| compound | symmetry | case | theory | remark | result |
|---|---|---|---|---|---|
| ordered Sn0.625Si0.375 | P3m1 | +1.5% biaxial strain in the (0001) plane | GFN1-xTB (tight binding) | - | energy relative to the unstrained cell 3.571 meV/atom; mean in-plane stress, positive in tension 1.309 GPa |
| 24R-SiC | R3m | +3.6% biaxial strain in the (0001) plane, other dimensions held | DFT-LDA | doubtful | energy relative to the unstrained cell 47.25 meV/atom |
| Ge3Hf3N8 | P-6 | +2% biaxial strain in the (0001) plane, other dimensions held | GGA-PBEsol | - | energy relative to the unstrained cell 11.03 meV/atom; mean in-plane stress, positive in tension 6.191 GPa |
| HfCl4 | P2/c | +4.5% shear strain between [010] and [001] | PET-MAD-S 1.6+D3(BJ) (machine-learned potential) | - | energy relative to the unstrained cell 2.023 meV/atom; shear stress 0.534 GPa |
| ordered Sn0.5Si0.5O2 | P2 | -0.8% biaxial strain in the (100) plane | PBE+D3(BJ) | - | energy relative to the unstrained cell 0.350 meV/atom; mean in-plane stress, positive in tension -0.529 GPa |
| Mg2SO | P4/mmm | -0.5% biaxial strain in the (001) plane | GGA-PBE | - | energy relative to the unstrained cell 0.495 meV/atom; mean in-plane stress, positive in tension -1.042 GPa |
| InAlNSb | R3m | -2% biaxial strain in the (0001) plane | MACE-MPA-0 (machine-learned potential) | - | energy relative to the unstrained cell 3.947 meV/atom; mean in-plane stress, positive in tension -1.448 GPa |
| TaWMoSi6 | Cm | +4.5% shear strain between [100] and [010] | SevenNet-0 (machine-learned potential) | - | energy relative to the unstrained cell 4.940 meV/atom; shear stress 2.596 GPa |